DFT results

Co3Fe4Ni (Im-3m) was studied in r2SCAN meta-GGA, where its net magnetization equals 2.3 μB/atom.
Within r2SCAN meta-GGA, Al3B2 (Cmmm) is found to have a net magnetization of 0.0 μB/atom.
Ni3O11Sr6 (Immm) was studied in r2SCAN meta-GGA, where its net magnetization equals 0.0 μB/atom.
CaFe2N3Sc (Cm) was studied in r2SCAN meta-GGA, where its net magnetization equals 0.0 μB/atom.